First-principles data

Within LAK on r²SCAN geometries, a Zn atom (bonded to 4 O; 4.00 Å from the defect) at interstitial H (charge -1; as H on metal; nearest metals Zn at 1.6 Å, Zn at 2.4 Å, Zn at 2.4 Å, Zn at 2.7 Å and Zn at 3.2 Å) in amorphous In-Zn-O with In:Zn = 1:3 (remark: such values missed their lab check; a learned potential made the glass; usually not the lowest form at this charge; includes a lasting rearrangement of the glass; the sign means little, as η is near 1) is found to have an electric quadrupole interaction constant C_Q(⁶⁷Zn) of 12.1 MHz.
A Zn atom (bonded to 4 O; 3.45 Å from the defect) at an O vacancy (charge +2; the missing O was bonded to 2 In and 2 Zn; nearest metals In at 2.4 Å, In at 2.4 Å, Zn at 2.6 Å, Zn at 3.4 Å and Zn at 3.5 Å) in amorphous mixed oxide of indium, gallium and zinc in the atomic proportions 2:1:3 was studied in r²SCAN (remark: such values missed their lab check; a learned potential made the glass), where its electric quadrupole interaction constant C_Q(⁶⁷Zn) equals 28.1 MHz and its asymmetry parameter η of the electric field gradient tensor equals 0.83.
A Zn atom (bonded to 4 O; 3.58 Å from the defect) at an O vacancy holding one H (charge +1; as H on metal; the missing O was bonded to 1 In, 1 Ga and 1 Zn; nearest metals Ga at 1.9 Å, In at 2.1 Å, Zn at 2.2 Å, Ga at 3.5 Å and Zn at 3.6 Å) in amorphous mixed oxide of indium, gallium and zinc in the atomic proportions 1:4:1 was studied in r²SCAN (remark: such values missed their lab check; a learned potential made the glass; the sign means little, as η is near 1), where its electric quadrupole interaction constant C_Q(⁶⁷Zn) equals -21.8 MHz and its asymmetry parameter η of the electric field gradient tensor equals 0.94.
A Zn atom (bonded to 4 O; 3.96 Å from the defect) at an O vacancy (charge 0; the missing O was bonded to 4 Zn; nearest metals Zn at 1.7 Å, Zn at 1.7 Å, Zn at 1.8 Å, Zn at 2.4 Å and Zn at 3.2 Å) in amorphous In-Zn-O with In:Zn = 1:5 was studied in HSE06 on r²SCAN geometries (remark: such values missed their lab check; a learned potential made the glass), where its electric quadrupole interaction constant C_Q(⁶⁷Zn) equals 12.2 MHz.
A Zn atom (bonded to 4 O; 3.81 Å from the defect) at interstitial H (charge +1; as a hydroxyl; nearest metals Zn at 2.5 Å, Ga at 2.5 Å, Zn at 2.5 Å, Zn at 2.6 Å and Ga at 2.8 Å) in amorphous Ga-Zn-O with Ga:Zn = 1:1 was studied in LAK on r²SCAN geometries (remark: such values missed their lab check; a learned potential made the glass; includes a lasting rearrangement of the glass), where its electric quadrupole interaction constant C_Q(⁶⁷Zn) equals 16.7 MHz.
A Zn atom (bonded to 4 O; 2.32 Å from the defect) at an O vacancy (charge +2; the missing O was bonded to 1 In, 1 Ga and 1 Zn; nearest metals Zn at 2.3 Å, In at 2.4 Å, Ga at 2.6 Å, In at 3.0 Å and In at 3.2 Å) in amorphous mixed oxide of indium, gallium and zinc in the atomic proportions 2:3:1 was studied in HSE06 on r²SCAN geometries (remark: such values missed their lab check; a learned potential made the glass; includes a lasting rearrangement of the glass; the sign means little, as η is near 1), where its electric quadrupole interaction constant C_Q(⁶⁷Zn) equals 15.5 MHz.
A Zn atom (bonded to 4 O; 3.38 Å from the defect) at an O vacancy with one H 2.1 Å away (charge -1; as H on metal; the missing O was bonded to 1 Ga and 2 Zn; the metals nearest to the vacant site are Ga at 1.5 Å, Zn at 1.6 Å, Zn at 1.9 Å, Ga at 3.3 Å and Zn at 3.4 Å) in amorphous In-Ga-Zn oxide (In:Ga:Zn = 1:1:4) was studied in HSE06 on r²SCAN geometries (remark: such values missed their lab check; a learned potential made the glass; it may ionize in a larger cell; metals trap two of the electrons, and in HSE06 such forms are almost never as stable as charge +1), where its electric quadrupole interaction constant C_Q(⁶⁷Zn) equals -20.5 MHz.
Within LAK on r²SCAN geometries, a Zn atom (bonded to 5 O; 2.88 Å from the defect) at an O vacancy (charge +2; the missing O was bonded to 4 Zn; nearest metals Zn at 2.5 Å, Zn at 2.6 Å, Zn at 2.6 Å, Zn at 2.9 Å and Zn at 3.0 Å) in amorphous In-Ga-Zn oxide (In:Ga:Zn = 5:1:6) (remark: such values missed their lab check; a learned potential made the glass) is found to have an electric quadrupole interaction constant C_Q(⁶⁷Zn) of 24.2 MHz.
Within LAK on r²SCAN geometries, a Zn atom (bonded to 4 O; 3.14 Å from the defect) at an O vacancy with one H 2.5 Å away (charge -1; as H on metal; the missing O was bonded to 2 In and 2 Zn; the metals nearest to the vacant site are In at 1.7 Å, Zn at 1.8 Å, In at 2.1 Å, Zn at 2.3 Å and Ga at 3.4 Å) in amorphous InGaZnO4 of low density (5.24 g/cm³) (remark: such values missed their lab check; a learned potential made the glass; it may ionize in a larger cell; metals trap two of the electrons, and in HSE06 such forms are almost never as stable as charge +1) is found to have an electric quadrupole interaction constant C_Q(⁶⁷Zn) of -24.0 MHz.
Within LAK on r²SCAN geometries, a Zn atom (bonded to 4 O; 3.88 Å from the defect) at an O vacancy (charge 0; the missing O was bonded to 2 Ga and 2 Zn; nearest metals Ga at 1.5 Å, Zn at 1.6 Å, Zn at 2.3 Å, Ga at 2.7 Å and Ga at 3.5 Å) in amorphous mixed oxide of indium, gallium and zinc in the atomic proportions 1:3:6 (remark: such values missed their lab check; a learned potential made the glass) is found to have an electric quadrupole interaction constant C_Q(⁶⁷Zn) of -25.8 MHz.
Within LAK on r²SCAN geometries, a Zn atom (bonded to 4 O at 1.92 to 2.01 Å) in amorphous Ga-Zn oxide (Ga:Zn = 2:1) (defect-free, quenched sample 8) (remark: such values missed their lab check; a learned potential made the glass) is found to have an electric quadrupole interaction constant C_Q(⁶⁷Zn) of 20.7 MHz.
Within LAK on r²SCAN geometries, a Zn atom (bonded to 4 O at 1.93 to 2.13 Å) in amorphous In-Zn-O with In:Zn = 1:2 (quenched sample no. 6, free of defects) (remark: such values missed their lab check; a learned potential made the glass) is found to have an electric quadrupole interaction constant C_Q(⁶⁷Zn) of 20.0 MHz.
Within LAK on r²SCAN geometries, a Zn atom (bonded to 4 O at 1.90 to 2.13 Å) in amorphous mixed oxide of indium, gallium and zinc in the atomic proportions 1:1:2 (quenched sample no. 8, free of defects) (remark: such values missed their lab check; a learned potential made the glass) is found to have an electric quadrupole interaction constant C_Q(⁶⁷Zn) of 30.8 MHz.
Within r²SCAN, a Zn atom (bonded to 4 O; 3.53 Å from the defect) at an O vacancy holding one H (charge +1; as H on metal; the missing O was bonded to 4 Zn; nearest metals Zn at 1.6 Å, Zn at 2.0 Å, Zn at 2.1 Å, Zn at 2.9 Å and Zn at 3.5 Å) in amorphous Ga-Zn-O with Ga:Zn = 1:5 (remark: such values missed their lab check; a learned potential made the glass) is found to have an electric quadrupole interaction constant C_Q(⁶⁷Zn) of 14.4 MHz and an asymmetry parameter η of the electric field gradient tensor of 0.59.
Within HSE06 on r²SCAN geometries, a Zn atom (bonded to 4 O; 3.88 Å from the defect) at interstitial H (charge -1; as a hydroxyl; nearest metals In at 2.6 Å, Zn at 2.6 Å, Zn at 2.6 Å, In at 2.7 Å and In at 2.8 Å) in amorphous mixed oxide of indium, gallium and zinc in the atomic proportions 2:1:2 (remark: such values missed their lab check; a learned potential made the glass; it may ionize in a larger cell; metals trap two of the electrons, and in HSE06 such forms are almost never as stable as charge +1; the sign means little, as η is near 1) is found to have an electric quadrupole interaction constant C_Q(⁶⁷Zn) of -19.7 MHz.
Within r²SCAN, a Zn atom (bonded to 4 O; 3.84 Å from the defect) at interstitial H (charge -1; as a hydroxyl; nearest metals Zn at 2.2 Å, Zn at 2.4 Å, Zn at 2.5 Å, Zn at 2.6 Å and Zn at 2.7 Å) in amorphous Ga-Zn-O with Ga:Zn = 1:2 (remark: such values missed their lab check; a learned potential made the glass; metals trap two of the electrons, and in HSE06 such forms are almost never as stable as charge +1; includes a lasting rearrangement of the glass) is found to have an electric quadrupole interaction constant C_Q(⁶⁷Zn) of 27.9 MHz and an asymmetry parameter η of the electric field gradient tensor of 0.46.
Within LAK on r²SCAN geometries, a Zn atom (bonded to 4 O at 1.91 to 2.03 Å) in amorphous Ga-Zn-O with Ga:Zn = 5:1 (quenched sample no. 5, free of defects) (remark: such values missed their lab check; a learned potential made the glass) is found to have an electric quadrupole interaction constant C_Q(⁶⁷Zn) of -18.9 MHz.
A Zn atom (bonded to 4 O at 1.90 to 2.05 Å) in amorphous In-Zn-O with In:Zn = 2:1 (quenched sample no. 7, free of defects) was studied in LAK on r²SCAN geometries (remark: such values missed their lab check; a learned potential made the glass), where its electric quadrupole interaction constant C_Q(⁶⁷Zn) equals 34.8 MHz.
Within LAK on r²SCAN geometries, a Zn atom (bonded to 5 O; to 4 O without the defect; 2.60 Å from the defect) at an O vacancy (charge +2; the missing O was bonded to 2 In and 1 Zn; nearest metals Zn at 2.1 Å, In at 2.5 Å, In at 2.5 Å, Zn at 2.6 Å and In at 3.4 Å) in amorphous In-Zn-O with In:Zn = 5:1 (remark: such values missed their lab check; a learned potential made the glass) is found to have an electric quadrupole interaction constant C_Q(⁶⁷Zn) of -16.3 MHz.
Within r²SCAN with semicore states, a Zn atom (bonded to 4 O at 1.94 to 2.06 Å) in amorphous mixed oxide of indium, gallium and zinc in the atomic proportions 5:1:3 (quenched sample no. 6, free of defects) (remark: such values missed their lab check; a learned potential made the glass) is found to have an electric quadrupole interaction constant C_Q(⁶⁷Zn) of 19.6 MHz.
A Zn atom (bonded to 4 O; 3.64 Å from the defect) at an O vacancy (charge 0; the missing O was bonded to 1 In, 1 Ga and 1 Zn; nearest metals Ga at 1.7 Å, Zn at 1.9 Å, In at 2.4 Å, Zn at 3.0 Å and Zn at 3.5 Å) in amorphous mixed oxide of indium, gallium and zinc in the atomic proportions 4:2:3 was studied in HSE06 on r²SCAN geometries (remark: such values missed their lab check; a learned potential made the glass), where its electric quadrupole interaction constant C_Q(⁶⁷Zn) equals 27.0 MHz.
Within r²SCAN, a Zn atom (bonded to 5 O; 2.82 Å from the defect) at an O vacancy holding one H (charge -1; as H on metal; the missing O was bonded to 2 Ga and 1 Zn; nearest metals Ga at 1.5 Å, Ga at 1.6 Å, Zn at 2.0 Å, Ga at 3.5 Å and Zn at 3.5 Å) in amorphous In-Ga-Zn oxide (In:Ga:Zn = 1:3:2) (remark: such values missed their lab check; a learned potential made the glass; metals trap two of the electrons, and in HSE06 such forms are almost never as stable as charge +1) is found to have an electric quadrupole interaction constant C_Q(⁶⁷Zn) of -24.5 MHz and an asymmetry parameter η of the electric field gradient tensor of 0.08.
Within HSE06 on r²SCAN geometries, a Zn atom (bonded to 3 O and 1 H; to 4 O without the defect; 1.69 Å from the defect) at an O vacancy with one H 2.2 Å away (charge -1; as H on metal; the missing O was bonded to 2 In and 1 Zn; the metals nearest to the vacant site are In at 1.6 Å, Zn at 1.7 Å, In at 2.4 Å, Ga at 3.3 Å and In at 3.5 Å) in amorphous mixed oxide of indium, gallium and zinc in the atomic proportions 3:1:1 (remark: such values missed their lab check; a learned potential made the glass; it may ionize in a larger cell; metals trap two of the electrons, and in HSE06 such forms are almost never as stable as charge +1; the sign means little, as η is near 1) is found to have an electric quadrupole interaction constant C_Q(⁶⁷Zn) of -9.6 MHz.
A Zn atom (bonded to 4 O; 3.62 Å from the defect) at interstitial H (charge -1; as H on metal; nearest metals Ga at 1.7 Å, In at 1.9 Å, In at 2.3 Å, Zn at 3.2 Å and Ga at 3.5 Å) in amorphous mixed oxide of indium, gallium and zinc in the atomic proportions 3:1:2 was studied in r²SCAN (remark: such values missed their lab check; a learned potential made the glass; usually not the lowest form at this charge), where its electric quadrupole interaction constant C_Q(⁶⁷Zn) equals -14.9 MHz and its asymmetry parameter η of the electric field gradient tensor equals 0.86.